Calculated properties

Crystal & Space group & Method & Result \\
\hline
CsRb3Cu2P2 & Pm & r2SCAN+rVV10 & E(VB) − E(VB−1) 0.52 eV \\
HfZr2TiCu2 & P4mm & r²SCAN & main component Vzz of the EFG tensor at Hf 1.81 ×10²¹ V/m²; EFG asymmetry parameter η at the Hf site 0.00; abs(CQ) for Hf 147 MHz; Hf NQR frequency ν_NQR (highest line) 31.5 MHz; main component Vzz of the EFG tensor at Ti 1.26 ×10²¹ V/m²; EFG asymmetry parameter η at the Ti site 0.00 \\
K5IO6 & C2/m & HSE06 & computed smallest direct gap 3.61 eV; computed SOC-corrected band gap 3.55 eV; computed SOC-corrected minimum direct gap 3.61 eV \\
KAgZrTe3 & P21/m & r2SCAN+SOC & hole-band spin splitting 0.00 meV; linear spin-splitting coefficient for holes 0.00 eV Å; spin splitting of the conduction band 0.00 meV; coefficient α of the linear-in-k spin splitting in the conduction band 0.00 eV Å \\